First-principles data

amorphous In-Zn oxide (In:Zn = 5:1), Zn atom (bonded to 4 O; 2.75 Å from the defect) at an O vacancy holding one H (charge -1; as H on metal; the missing O was bonded to 3 In; nearest metals In at 1.7 Å, In at 2.0 Å, In at 2.3 Å, In at 2.9 Å and Zn at 3.4 Å)
functional: LAK on r2SCAN geometries
remark: such values missed their lab check; a learned potential made the glass; the structure isn't a minimum in HSE06; it may ionize in a larger cell; metals trap two of the electrons, and in HSE06 such forms are almost never as stable as charge +1
electric quadrupole interaction constant C_Q(⁶⁷Zn): -18.4 MHz

Zn on Si's site near the interface of amorphous SiO2 on amorphous InGaZnO4 (model 2), 0.9 Å into the amorphous SiO2 from interface 2, at a site bonded to 4 O, Fermi level at the VBM of amorphous InGaZnO4, against hcp Zn and Si
functional: DFT (r2SCAN)
remark: one site in one model; includes a wider rearrangement of the stack; not converged with the cell's size; not checked against measurements
formation energy for a defect charge of -2: 8.18 eV

reaction H2O* + I* → HI* + OH* on Al-terminated NiAl(100)
functional: RPBE//rev-vdW-DF2
remark: not checked against measurements
reaction energy for separately adsorbed reactants and products: 0.85 eV

amorphous In-Zn oxide (In:Zn = 2:1), Zn atom (bonded to 5 O; to 4 O without the defect; 2.50 Å from the defect) at interstitial H (charge -1; as a hydroxyl; nearest metals Zn at 2.5 Å, Zn at 2.7 Å, In at 2.7 Å, In at 3.0 Å and In at 3.0 Å)
functional: HSE06 on r2SCAN geometries
remark: such values missed their lab check; a learned potential made the glass; the structure isn't a minimum in HSE06; it may ionize in a larger cell; metals trap two of the electrons, and in HSE06 such forms are almost never as stable as charge +1; includes a lasting rearrangement of the glass
electric quadrupole interaction constant C_Q(⁶⁷Zn): 22.0 MHz

otherwise H-terminated Si(001)-2×1, band of the umbrella of GeH3 bonded to Ge (mixed with the umbrella of GeH3 bonded to Si; one mode per cell) at the reacting site after the step Ge2H6(g) → GeH3* + GeH3* (at the two atoms of one dimer (bare Si and bare Ge)), cell area 2.4 nm²
functional: DFT-PBEsol
remark: not checked against measurements; the product may have lower forms
IR band intensity per simulation cell (electric field along the surface normal): 7.5 km/mol

MgSe2Zn (space group P-4m2, #115), Ir_Zn defect, alloy with ordered site occupancies
functional: r2SCAN+rVV10
shortest Ir–Se bond length, q = +1: 2.45 Å
Ir off-site displacement, q = +1: 0.02 Å
shortest Ir–Se bond length, q = 0: 2.51 Å
Ir off-site displacement, q = 0: 0.00 Å
shortest Ir–Se bond length, q = -1: 2.47 Å
Ir off-site displacement, q = -1: 0.51 Å

AlN(10-10) with each topmost Al capped by one NH2 and each topmost N by one H, etch step *Al + *NH2 + HCl(g) → *Al-Cl + NH3(g) (HCl turning NH2 into NH3; once the site has reacted with 1 HCl), 0.93 nm² surface cell
functional: RPBE//r2SCAN+rVV10
remark: not checked against measurements; a better way to the gas may need less; includes a rearrangement after desorption; includes the relief of any strain from the step before
E_des of the gaseous product: -2.69 eV

precursor complex for gas-phase protolysis, MoOCl3 + (CH3)2NNH2 → MoO(CH3N(CH3)NH)Cl2 + HCl, 2S+1 = 2
functional: ωB97M-V//ωB97X-D3(BJ)
remark: not checked against measurements
ΔH_298 with respect to the isolated reactants: -139.3 kJ mol⁻¹

SiMe3(NMe2) adsorbed on hydroxylated α-Al2O3(0001), with 5.1 terminal OH and 5.1 bridging OH per nm², molecular adsorption, coverage 0.73 nm⁻²
functional: r2SCAN+rVV10
remark: a bond of the surface opens
total Bader charge summed over the adsorbate atoms, net of nuclear charge: 0.02 e
adsorption-induced vacuum level shift: -1.14 eV

rock salt magnesium oxide, N_O-Na_Mg associate, charge state +4, Cs symmetry
functional: HSE06 at r2SCAN's lattice
mean N–O distance (defect N to 3 O neighbours): 1.416 Å
mean Na–O distance (defect Na to 3 O neighbours): 2.104 Å

otherwise clean GaP(110) surface, reaction SiH3* → SiH2* + H* (decomposition of an adsorbed fragment; the group's H moves to a surface Ga atom that is two bonds from its site, and its Si atom bonds to a surface P atom that is three or more bonds from its site) at two bonded surface atoms (Ga-SiH3 and P-H), 1.25 nm² supercell
functional: r2SCAN+rVV10
newly formed H–Ga bond distance in the final state: 1.55 Å
newly formed Si–P bond distance in the final state: 2.36 Å

the fifth intermediate in the aqueous cleavage of the Si-N bond of Si(NHSiH3)(NH2)2-NHSiH3 (a cluster model of silicon nitride) by H2F3⁻, 3 further explicit waters, etchant at 1 mol/L, associative path; at this point: adduct
functional: B3LYP-D4/C-PCM
interatomic distance r(Si-N) for the bond to the departing group: 1.999 Å

monoclinic HfO2 (space group P21/c), C on O's site next to Ca on Hf's site, charge -1, spin 1/2, on the O site with 3 Hf at a mean 2.08 Å, about C1 symmetry, nucleus: O with 3 Hf at 2.04 to 2.14 Å, 2.72 Å from the atom with the most spin
functional: PBEsol on HSE06 geometries
¹⁷O Fermi contact term: -7.77 MHz
anisotropic part b of the ¹⁷O hyperfine interaction (A∥ = a_iso + 2b): -4.51 MHz
spin density integrated over the atom's Voronoi cell: 0.037 electrons

second intermediate in the aqueous cleavage of the Si-O bond of Si(OH)F2-OSi(OH)3 (a cluster model of SiO2) by HF with HCl, 3 further explicit waters, etchant at 1 mol/L, its parts already together, associative path; at this point: adduct
functional: B3LYP-D4/C-PCM
interatomic distance r(Si-O) for the bond to the departing group: 1.849 Å

adsorbate-free Ir(111), O atom (bonded to N) of intact adsorbed Co(CO)3(NO), 0.98 nm⁻² coverage
functional: RPBE ΔSCF on r2SCAN+rVV10 geometries
remark: its lab check passed, but had no case like this; at best metastable, as a reacted form is lower; a charge-transfer final state, so the main line may lie higher
EB(O 1s) (EF = 0, calibrated to one experimental line): 532.77 eV

interstitial Be in amorphous Ni50Ta50, seeded in the largest open-volume sites and relaxed, site-averaged
functional: DFT (r2SCAN)
remark: a learned potential made the glass
magnetic moment of Be at the saddle point of the lowest-barrier hop: 0 μ_B
minimum Be–neighbour separation at the saddle point of the most facile hop: 2.07 Å

P diffusion along the coincident-site Ru(0001)/TiN(111) heterointerface (Ti-terminated TiN), lattices matched 16:13 by surface cells, in-plane rotation 13.9°, TiN lattice strained to fit by 0.3% and 0.3%
functional: RPBE
remark: the same calculation in r2SCAN missed its lab check; an idealized interface
energy penalty for substitutional occupancy by P relative to its most stable state there: 0.00 eV
energy of substitutional P paired with an Ru-site vacancy, relative to the lowest-energy P state there: 1.29 eV
energy penalty for P as an interstitial or interstitialcy relative to its most stable state there: 1.98 eV

4H-silicon carbide (space group P6_3mc, #186), N_C-Si_C associate, 4H polytype, charge 0, spin 1/2, on the hexagonal site of C and the quasi-cubic site of C, about Cs symmetry, nucleus: Si with 2 C at 1.87 Å, 1 N at 1.91 Å and 1 Si at 2.17 Å, with the most spin
functional: hybrid DFT (HSE06)
remark: this charge is never the stable one; the isotropic part lacks core polarization
²⁹Si Fermi contact term: -110 MHz
²⁹Si anisotropic HFCC A_aniso (A∥ = A_iso + 2A_aniso): -16.1 MHz

bare Mo(110) substrate, ordered monolayer of the phosphonic acid C7H9O3P (R-PO(OH)2 → RPO3H* + ½ H2, R = benzyl), areal density 4.77 nm⁻², 2-molecule supercell
functional: r2SCAN+rVV10 on rev-vdW-DF2 geometries
remark: this kind of calculation missed its lab check; such changes were mostly too negative
work function change upon coating: -2.39 eV

perovskite BaTiO3/BaSnO3 (001) superlattice, alternating layers 2 and 2 cation planes thick, mechanically free
functional: DFT (LDA)
remark: not checked against measurements
energy measured from the phase-separated perovskites 0.5 BaTiO3 + 0.5 BaSnO3: 17.2 meV per formula unit

HfSiO4 (hafnium silicate) (space group I4_1/amd, #141), N_O-P_Si associate, charge +1, spin 1/2, about Cs symmetry, nucleus: O with 1 Si at 1.63 Å and 2 Hf at 2.11 to 2.31 Å, 2.8 Å from the atom with the most spin, mean of 2 alike
functional: r2SCAN on HSE06 geometries
remark: the sign means little, as η is near 1
e²qQ/h for ¹⁷O: -2.59 MHz

anatase TiO2 with zinc replacing 1 of the titanium atoms and 1 zinc interstitial in every 16 formula units, most stable configuration found, fully relaxed cell, orthorhombic Pmm2
functional: r2SCAN+rVV10
remark: not checked against measurements; functionals give different space groups
max. Ti displacement from ideal site: 0.10 Å
max. O displacement from ideal site: 0.35 Å

gaseous SbOBr, name: bromooxoantimony
functional: binary-encounter-Bethe (BEB) theory on G0W0 levels//ωB97X-D3(BJ)
remark: not checked against measurements
incident electron energy at maximum ionization cross section: 66 eV

Ta (tantalum) (space group Im-3m, #229), random distribution of Ar on the Ta sublattice, 6.0 defects per 100 lattice sites
functional: LDA on PBEsol geometries
remark: many defects may have changed form on relaxing
density of states at the Fermi level: 1.1 states/(eV atom)

zinc-blende GaAs (space group F-43m), Ta on Ga's site, charge 0, spin 1, about Td symmetry, nucleus: As with 4 Ga at 2.45 to 2.46 Å, 6.2 Å from the atom with the most spin, mean of 12 alike
functional: r2SCAN on HSE06 geometries
remark: the isotropic part lacks core polarization; in a test radical the isotropic part was over 25% off the all-electron value
⁷⁵As isotropic hfcc: 5.05 MHz
b(⁷⁵As) (anisotropic hf term, A∥ = a + 2b): 0.54 MHz

Zr at the coincidence interface of Ir(111) with O-terminated α-quartz SiO2(0001), one solute atom per 0.83 nm², matched at 13:4 surface cells, rotated by 13.9°, SiO2 strained by -0.4% and -0.4%
functional: DFT (r2SCAN)
remark: not checked against measurements; an idealized interface, with no sites tried inside the SiO2; the partner has distorted; may depend strongly on the coverage; the fracture surfaces are metastable; the bare oxygen-rich face may have a lower form
E_seg^FS, solute from a bulk substitutional site in Ir to the Ir fracture surface (negative = binding): -0.76 eV

H_i near the o-Hf0.5Zr0.5O2(100)/a-SiO2 interface, depth 2.3 Å in o-Hf0.5Zr0.5O2 (from interface 1), 1 O neighbours at q = +1, 1 Si neighbours at q = -1
functional: HISS
remark: one site in one model; the H stays a proton, with its electrons on the stack's own atoms; its depth differs with its charge; the same calculation in HSE06 missed its lab check
effective electron correlation energy, U_eff, of the defect in charge state 0: -3.55 eV

CHOH* dissociating to CH* + OH* on Al/Cu-terminated θ-CuAl2 (101)
functional: rev-vdW-DF2
remark: not checked against measurements
reaction energy for separately adsorbed reactants and products: -1.36 eV

interstitial O in non-crystalline InGaZnO4, at a site where it rests at charge 0 as a peroxide ion, with O bonded to Ga at 1.87 Å, Zn at 2.24 Å, and O bonded to Zn at 2.02 Å, Zn at 2.17 Å, In at 2.31 Å
functional: DD-PBE0
remark: a learned potential made the glass; not checked against measurements, and a related check on crystals missed; a single hole may be bound too weakly; one site in one model; includes a lasting rearrangement of the glass
E_CBM - E(0/-): 1.06 eV
E(0/-) - E_VBM: 2.54 eV

homogeneous gas reaction OsO4 + HF → OsO3(OH)F (addition route)
functional: ωB97M-V//ωB97X-D3(BJ)
remark: not checked against measurements
H(TS) − H(separated reactants) at 298 K on the singlet (S = 0) surface: 84.0 kJ mol⁻¹

fluorinated rutile SnO2(110) (9.3 F/nm²), reaction Sn(OCH3)2* + F* + CH3OH(g) → Sn(OCH3)3* + HF(g) at a top Sn atom (originally bonded to 5 O and 1 F), 1.29 nm² surface cell
functional: rev-vdW-DF2//r2SCAN+rVV10
remark: not checked against measurements; a state may be metastable; sensitive to the slab's thickness; the last uptake includes an O atom's return to its site
reaction energy of ligand uptake: 0.79 eV

reaction Ru(CH2CHCHCH2)(PhEt)* → Ru(CH2CHCHCH)(PhEt)* + H* on Ru(10-15) precovered with 1.2 PhEt per nm², 1.69 nm² cell, PhEt: ethylbenzene
functional: RPBE//rev-vdW-DF2
remark: it binds differently on the clean surface
ΔEa,app (covered − clean), with gas-phase reference states: -0.36 eV